First-principles data

We ran HSE06 on a Si atom (bonded to 3 N at 1.81 to 1.82 Å and 1 C at 1.88 Å; 1.4 Å into the 4H-SiC from the interface at the C face (000-1) of 4H-SiC) in a stack of nitrided 4H-SiC/SiO2 stack with (0001) and (000-1) interfaces (remark: one small model of the interface) and found that its intrinsic-atomic-orbital (IAO) charge of Si (ground state) is 1.35 e.
When a Si atom (bonded to 4 O at 1.58 to 1.81 Å; 3.3 Å from the defect's centre; 1.3 Å into the amorphous SiO2 from the Si/SiO2 interface at the channel's upper face) at a Si dangling bond (backed by three Si, a centre of the Pb family) (charge +1; 0.5 Å into the Si from the Si/SiO2 interface at the channel's upper face) in a stack of HfO2/SiO2 gate stack on Si(110) is calculated with HSE06 (remark: one small model of the interface), the intrinsic-atomic-orbital (IAO) charge of Si (ground state) is 1.77 e.
When a Si atom (bonded to 4 N at 1.72 to 1.78 Å; 3.5 Å from the defect's centre; 3.5 Å into the amorphous Si3N4 from the interface) at interstitial H (charge -1; 1.1 Å into the amorphous Si3N4 from the interface) in a stack of Si3N4 film on the Si(001) substrate is calculated with HSE06 (remark: one small model of the interface), the intrinsic-atomic-orbital (IAO) charge of Si (ground state) is 1.47 e.
When a Si atom (bonded to 1 H at 1.47 Å and 3 O at 1.61 to 1.62 Å; 6.1 Å into the amorphous SiO2 from the interface) in a stack of nitrided SiO2 layer on (110)-oriented Si is calculated with HSE06 (remark: one small model of the interface), the intrinsic-atomic-orbital (IAO) charge of Si (ground state) is 1.57 e.